Compound & Symmetry & Functional & Result & expt. \\
\hline
Cl6 Cu1 Ho1 Sn1 & #146 & DFT-PBEsol & enthalpy of formation -1.5 eV/atom & - \\
K1 O3 Pa1 & #62 & hybrid DFT (HSE06) & calculated E$_{gap}$ 5.0 eV & - \\
Mg2 O6 Ta1 Tl1 & #146 & DFT (r2SCAN) & electron density-of-states effective mass 0.52 m_e; minimum directional electron effective mass 0.42 m_e; largest principal value of the conduction-band effective mass tensor 0.88 m_e; energy of the next band above the CBM at the same k-point, relative to the CBM 3.24 eV; hole density-of-states effective mass 3.83 m_e; m$_h$* along the lightest direction 1.57 m_e & - \\
Ba4 F4 S4 Sn1 & #121 & DFT-PBEsol & volume 24 Å³/atom & - \\
As2 Cd1 Si1 & #115 & r2SCAN+rVV10 & enthalpy of formation -0.1 eV/atom & As2 Cd1 Si1 (I-42d): formation enthalpy = -74.5 kJ/mol \\
Cs1 F1 Pb2 S2 & #8 & DFT (r2SCAN) & enthalpy of formation -1.4 eV/atom & - \\
LiMgHg & P63/mmc & r2SCAN, for the best-conducting or the mean polarisation & energy ħω_pl of the lowest plasma resonance (highest-conductivity or mean polarisation) 10.31 eV & - \\
Be1 Pt2 & #139 & DFT (r2SCAN) & ρ 17.44 g/cm3; energy relative to competing phases -11 meV/atom; cohesive energy per atom 5.64 eV/atom; DOS(E$_F$) 0.33 per eV per atom & - \\
CaCoRuAs2 & I-4m2 & phonons alone in PBEsol, at 300 K & electronic mean free path ℓ at T = 300 K 3.5 nm & - \\
Al1 Mn1 Si1 & #43 & hybrid DFT (HSE06) & calculated E$_{gap}$ 0.4 eV & - \\
chalcopyrite AgGaSe$_2$ & #122 & r2SCAN+rVV10 with independent particles and HSE06's gap & high-frequency dielectric constant ε$_∞$ in the independent-particle approximation 7.22; spread in the absorption edge across light polarizations 0.27 eV; maximum theoretical power conversion efficiency (PCE) of a solar absorber layer 500 nm thick 28.1 %; abs. coeff. (589 nm) 4.88 per μm & electronic permittivity = 6.8 (chalcopyrite) \\
Ni1 Pd1 Zn2 & #47 & phonons alone in r2SCAN, at 300 K & mean free path of conduction electrons at 300 K with the r2SCAN meta-GGA 27.1 nm & - \\